Q: What does HISS give for B on Si's site with added H near the interface of pseudomorphic Si0.75Ge0.25 on Si(001) (Si0.75Ge0.25 side of interface 1, d = 7.6 Å) (remark: one site in one model; the passivant doesn't stay bonded at the defect; not checked against measurements)?
A: The hydrogen binding energy (positive when bound, relative to the free atom) for a charge-conserving reaction at q = -1 is 0.17 eV.

Q: What does r2SCAN give for a V_N–H pair near the Al2SiO5/GaN(0001) heterointerface (depth 1.5 Å in the GaN, Ga-polar (0001) face against Al2SiO5, interface 1) (remark: one site in one model; includes a wider rearrangement of the stack; its depth differs with its charge; not checked against measurements)?
A: The hydrogen binding energy (positive when bound, relative to the free atom) for a charge-conserving reaction at q = -1 is 2.03 eV.

Q: What does HISS give for substitutional N on an O site with added H near the amorphous Al2O3/amorphous InGaZnO4 interface (a-InGaZnO4 side of interface 2, d = 6.6 Å) (remark: one site in one model; includes a wider rearrangement of the stack; an unsure charge correction; the passivant doesn't stay bonded at the defect; its depth differs with its charge; not checked against measurements)?
A: The dissociation energy for release of a free H atom, E_F = E_VBM of a-InGaZnO4 is 5.80 eV and the binding energy E_b referenced to an isolated H atom, positive for a bound state, for the Fermi level at the middle of the amorphous InGaZnO4 band gap is 4.03 eV.

Q: What does HSE06 give for O on C's site with added H near the interface of nitrided SiO2 on the polar faces of 4H-SiC (6.8 Å into 4H-SiC from interface 1, Si face (0001) of 4H-SiC against nitrided SiO2) (remark: one site in one model; the passivant doesn't stay bonded at the defect; not checked against measurements)?
A: The hydrogen binding energy (positive when bound, relative to the free atom) for a charge-conserving reaction at q = +1 is 2.19 eV, the hydrogen binding energy (positive when bound, relative to the free atom) for a charge-conserving reaction at q = 0 is 1.57 eV, the binding energy relative to an isolated H atom (positive if bound) with the Fermi level at the 4H-SiC valence band maximum is 0.91 eV, the binding energy with respect to free atomic hydrogen for a mid-gap Fermi level in 4H-SiC (positive means favourable) is 1.79 eV and the hydrogen binding energy referenced to the isolated atom in the n-type limit (Fermi energy at the CBM of 4H-SiC, positive if favorable) is 1.68 eV.

Task: estimate the HISS result for a V_N–H pair near the HfO2/GaN(0001) heterointerface (depth 1.5 Å in the GaN, Ga-polar (0001) face against HfO2, interface 1) (remark: one site in one model; the defect moves or rebonds away from this site; includes a wider rearrangement of the stack; the passivant doesn't stay bonded at the defect; its depth differs with its charge; not checked against measurements).
Answer: hydrogen binding energy (positive when bound, relative to the free atom) for a charge-conserving reaction at q = +3 1.99 eV, hydrogen binding energy (positive when bound, relative to the free atom) for a charge-conserving reaction at q = +2 2.54 eV, E_bind(H) (relative to the isolated atom, ε_F at the VBM of GaN, positive if exothermic) 5.53 eV and binding energy with respect to free atomic hydrogen for a mid-gap Fermi level in GaN (positive means favourable) 3.39 eV

Q: What does r2SCAN give for V_O with added H near the a-HfO2/a-Al2O3 interface (a-Al2O3 side of interface 1, d = 0.1 Å) (remark: one site in one model; not checked against measurements)?
A: The hydrogen binding energy (positive when bound, relative to the free atom) for a charge-conserving reaction at q = 0 is 3.00 eV, the hydrogen binding energy (positive when bound, relative to the free atom) for a charge-conserving reaction at q = -1 is 3.23 eV and the binding energy of H relative to a free H atom (positive if bound), Fermi level at the CBM of amorphous HfO2 is 3.23 eV.

Task: estimate the r2SCAN result for V_O + H near the interface of a-HfO2 on a-SiO2 (model 2) (a-HfO2 side of interface 1, d = 0.3 Å) (remark: one site in one model; a lower structure may be missing; the passivant doesn't stay bonded at the defect; an unsure charge correction; not checked against measurements).
Answer: dissociation energy for release of a free H atom, E_F = E_VBM of a-HfO2 4.16 eV

Task: estimate the HSE06 result for a Si vacancy with added H near the interface of SiO2 on Si(001) (model 2) (2.7 Å on the silicon side of interface no. 1) (remark: one site in one model; includes a wider rearrangement of the stack; not checked against measurements).
Answer: hydrogen binding energy (positive when bound, relative to the free atom) for a charge-conserving reaction at q = +1 2.79 eV, hydrogen binding energy (positive when bound, relative to the free atom) for a charge-conserving reaction at q = 0 2.89 eV, hydrogen binding energy (positive when bound, relative to the free atom) for a charge-conserving reaction at q = -1 2.96 eV, H binding energy with respect to the isolated atom, Fermi energy at the valence-band edge of Si (positive if binding is favourable) 2.81 eV, binding energy relative to an isolated H atom with the Fermi level at Si midgap (positive = bound) 2.89 eV and BE relative to gas-phase atomic H (E_C − E_F = 0 in Si, positive = favorable binding) 2.96 eV

Q: What does r2SCAN give for V_O with added H near the a-ZrO2/a-Al2O3 interface (a-ZrO2 side of interface 1, d = 0.6 Å) (remark: one site in one model; a lower structure may be missing; the passivant doesn't stay bonded at the defect; includes a wider rearrangement of the stack; its depth differs with its charge; not checked against measurements)?
A: The hydrogen binding energy (positive when bound, relative to the free atom) for a charge-conserving reaction at q = +2 is 1.21 eV.

Task: estimate the r2SCAN result for substitutional N on an O site with added H near the amorphous HfO2/amorphous In3GaZn2O8 interface (a-In3GaZn2O8 side of interface 1, d = 2.6 Å) (remark: one site in one model; not checked against measurements).
Answer: hydrogen binding energy (positive when bound, relative to the free atom) for a charge-conserving reaction at q = 0 4.45 eV and binding energy of H relative to a free H atom (positive if bound), Fermi level at the CBM of amorphous In3GaZn2O8 3.82 eV

Task: estimate the r2SCAN+rVV10 result for an O dangling bond (backed by one Si) with added H near the interface of amorphous SiO2 on monolayer MoS2 (a-SiO2 side of interface 2, d = 0.8 Å) (remark: one site in one model; a lower structure may be missing; the same calculation in HSE06 missed its lab check).
Answer: binding energy of H relative to the free atom (positive = bound), Fermi energy at the gap centre of monolayer MoS2 4.68 eV and binding energy (positive if bound) relative to a free H atom, Fermi level at the CBM of monolayer MoS2 3.82 eV

Q: What does r2SCAN+rVV10 give for an O dangling bond (back-bonded to two Hf atoms) with added H near the amorphous HfO2/monolayer WS2 interface (a-HfO2 side of interface 2, d = 1.2 Å) (remark: one site in one model; a lower structure may be missing; not checked against measurements)?
A: The atomic H binding energy (positive if bound), E_F at the VBM of single-layer WS2 is 4.54 eV, the binding energy of H relative to the free atom (positive = bound), Fermi energy at the gap centre of monolayer WS2 is 3.69 eV and the binding energy (positive if bound) relative to a free H atom, Fermi level at the CBM of monolayer WS2 is 2.83 eV.

Q: What does HSE06+D3(BJ) give for the (V_N + H) complex near the h-BN/monolayer-WSe2 interface (1.9 Å into the h-BN from interface 1) (remark: one site in one model; includes a wider rearrangement of the stack; its depth differs with its charge; not checked against measurements)?
A: The hydrogen binding energy (positive when bound, relative to the free atom) for a charge-conserving reaction at q = +1 is 1.66 eV, the hydrogen binding energy (positive when bound, relative to the free atom) for a charge-conserving reaction at q = 0 is 3.97 eV, the atomic H binding energy (positive if bound), E_F at the VBM of single-layer WSe2 is 2.30 eV, the binding energy of H relative to the free atom (positive = bound), Fermi energy at the gap centre of monolayer WSe2 is 3.17 eV and the binding energy (positive if bound) relative to a free H atom, Fermi level at the CBM of monolayer WSe2 is 3.97 eV.

Q: What does r2SCAN give for indium substituting for silicon with added hydrogen close to the interface between Si4O5N2 and Si(001) (3.4 Å on the silicon side of interface no. 1) (remark: one site in one model; not checked against measurements)?
A: The H binding energy with respect to the isolated atom, Fermi energy at the valence-band edge of Si (positive if binding is favourable) is 2.55 eV, the binding energy relative to an isolated H atom with the Fermi level at Si midgap (positive = bound) is 2.17 eV and the BE relative to gas-phase atomic H (E_C − E_F = 0 in Si, positive = favorable binding) is 1.79 eV.